formula	case	functional	result
the first transition state in the aqueous cleavage of the Si-N bond of Si(OH)3-NH2 (a cluster model of silicon nitride) by NH2O⁻	3 further explicit waters, etchant at 1 mol/L, associative path; at this point: Si-O forms	ωB97M-V/SMD//B3LYP-D4	bond order (Wiberg) of the Si–N linkage to the departing fragment 0.75; IAO charge on the central Si atom 1.85 e; net atomic charge of the leaving N from IAO population analysis -1.03 e; WBI of the forming Si–O bond 0.20
second transition state in the aqueous cleavage of the Si-N bond of Si(NH2)2F-NHSiH3 (a cluster model of silicon nitride) by acid hydrolysis with H3O⁺	no further explicit waters, etchant at 1 mol/L, associative path; at this point: H transfer	ωB97M-V/SMD//B3LYP-D4	bond order (Wiberg) of the Si–N linkage to the departing fragment 0.52; IAO charge on the central Si atom 1.89 e; net atomic charge of the leaving N from IAO population analysis -1.09 e
TS3 (Si–N bond cleavage, Si nitride model cluster SiF₃-NHSiH₃, aqueous H₂F₃⁻ etchant)	3 further explicit waters, etchant at 1 mol/L, associative path; at this point: Si-O forms	ωB97M-V/SMD//B3LYP-D4	bond order (Wiberg) of the Si–N linkage to the departing fragment 0.49; IAO charge on the central Si atom 2.04 e; net atomic charge of the leaving N from IAO population analysis -0.97 e; WBI of the forming Si–O bond 0.04
aqueous Si(OH)2-NH in the ring Si(OH)2NH(SiH2NH)	before any attack on the bond shown by the dash	ωB97M-V/SMD//B3LYP-D4	bond order (Wiberg) of the Si–N linkage to the departing fragment 0.76; IAO charge on the central Si atom 1.85 e; net atomic charge of the leaving N from IAO population analysis -1.22 e; HOMO eigenvalue -9.470 eV; E_LUMO (possibly a diffuse state) 0.743 eV